Ni$_{2}$AuAl (space group No. 123) | r2SCAN | volume-normalized absorption cross section of a small nanosphere in water (400–700 nm) 24 μm²/μm³ | volume-normalized absorption cross section of a small nanosphere in water (700–1350 nm) 4.9 μm²/μm³
Cu7Si (space group Fm-3m) | r2SCAN | copper 3d occupation number per atom 9.8 | occupied Cu 3d band centre relative to E$_{F}$ -3.35 eV | silicon 3p occupation number per atom 3.4 | occupied Si 3p band centre relative to E$_{F}$ -4.64 eV
LiCmTe$_{2}$ (space group No. 166) | r²SCAN+rVV10 | highest spin moment in any atom-centred sphere 6.83 Bohr magnetons
CsUTe$_{6}$ (space group No. 62) | r²SCAN+rVV10 | shortest Te–Te distance 2.81 Å | NN U–Te separation 3.04 Å | NN Cs–Te separation 3.80 Å
Ca$_{2}$Ru$_{2}$B$_{2}$C (space group No. 12) | r2SCAN | ruthenium 4d occupation number per atom 7.2 | occupied Ru 4d band centre relative to E$_{F}$ -3.60 eV | boron 2p occupation number per atom 2.6 | occupied B 2p band centre relative to E$_{F}$ -2.95 eV | carbon 2p occupation number per atom 3.3 | occupied C 2p band centre relative to E$_{F}$ -4.17 eV
Na6CdSi2 (space group C2/m) | r2SCAN | r²SCAN energy gap without spin-orbit interaction 0.12 eV
TlTbMgBr$_{6}$ (space group No. 163) | r²SCAN+rVV10 | NN Mg–Br separation 2.68 Å | NN Tb–Br separation 2.80 Å | NN Tl–Br separation 3.26 Å
Co2NbSn (space group Fm-3m) | r2SCAN | bulk modulus K 187 GPa
digenite (Cu$_{9}$S$_{5}$) | r2SCAN | ħω_p 2.11 eV | Fermi velocity v$_{F}$ (rms) 2.74 ×10⁵ m/s | bulk resistivity × electron mean free path 31.6 ×10⁻¹⁶ Ω m² | minimum plasma energy ħω_p 1.29 eV | ω$_{p}$,max 2.41 eV | resistivity–mean free path product along the best axis 24.5 ×10⁻¹⁶ Ω m²
Sr3Mn2O6 (space group R-3c) | r²SCAN+U | volume 13.3 A^3/atom
NiInZrTe$_{3}$ (space group No. 11) | r²SCAN+rVV10 | enthalpy of formation -0.60 eV per atom
Ni$_{5}$SnSi (space group No. 123) | r2SCAN | nickel 3d occupation number per atom 8.9 | occupied Ni 3d band centre relative to E$_{F}$ -1.93 eV | tin 5s occupation number per atom 1.4 | occupied Sn 5s band centre relative to E$_{F}$ -8.68 eV | tin 5p occupation number per atom 3.0 | occupied Sn 5p band centre relative to E$_{F}$ -4.43 eV